Simulation summary

## a-In–Ga–Zn–O with cation ratio In:Ga:Zn = 3:1:2, metal with a share of the trapped electrons at an O vacancy holding one H (charge -1; with two electrons trapped on metals)
LAK ΔSCF on r²SCAN geometries results
remark: not checked against measurements; a learned potential made the glass; most sites may ionize in a larger cell; some sites aren't minima in HSE06; most sites are probably less stable than at charge +1
intersite spread in the chemical shift of the Ga 2p photoelectron binding energy (1σ, restricted to the 6 sites where that atom is Ga): 0.18 eV

## amorphous ternary oxide containing indium and gallium in a mole ratio of 2 to 1, metal with a share of the trapped electrons at an O vacancy holding one H (charge -1; with two electrons trapped on metals)
r²SCAN ΔSCF results
remark: not checked against measurements; a learned potential made the glass; most sites may ionize in a larger cell; some sites aren't minima in HSE06; some sites include a lasting rearrangement of the glass; most sites are probably less stable than at charge +1
intersite spread in the chemical shift of the Ga 2p photoelectron binding energy (1σ, restricted to the 16 sites where that atom is Ga): 0.16 eV
intersite spread in the chemical shift of the In 3d photoelectron binding energy (1σ, restricted to the 26 sites where that atom is In): 0.20 eV

## amorphous In-Ga-Zn oxide (In:Ga:Zn = 2:1:1), nearest metal to an H on metal at interstitial H (charge -1)
HSE06 ΔSCF on r²SCAN geometries results
remark: not checked against measurements; a learned potential made the glass; some sites include a lasting rearrangement of the glass; most sites probably have a lower form
intersite spread in the chemical shift of the Ga 2p photoelectron binding energy (1σ, restricted to the 8 sites where that atom is Ga): 0.35 eV

## a-Ga₂O₃, metal atom (of those within 4 Å) whose 1s level changes most at an O vacancy (charge +2)
HSE06 ΔSCF on r²SCAN geometries results
remark: not checked against measurements; a learned potential made the glass; some sites aren't minima in HSE06; some sites include a lasting rearrangement of the glass
intersite spread in the chemical shift of the Ga 2p photoelectron binding energy (1σ, restricted to the 39 sites where that atom is Ga): 0.41 eV

## a-In–Ga–Zn–O with cation ratio In:Ga:Zn = 1:3:2, metal atom (of those within 4 Å) whose 1s level changes most at interstitial H (charge +1)
r²SCAN ΔSCF results
remark: not checked against measurements; a learned potential made the glass; some sites include a lasting rearrangement of the glass
intersite spread in the chemical shift of the Ga 2p photoelectron binding energy (1σ, restricted to the 15 sites where that atom is Ga): 0.23 eV
intersite spread in the chemical shift of the In 3d photoelectron binding energy (1σ, restricted to the 5 sites where that atom is In): 0.22 eV
intersite spread in the chemical shift of the Zn 2p photoelectron binding energy (1σ, restricted to the 15 sites where that atom is Zn): 0.28 eV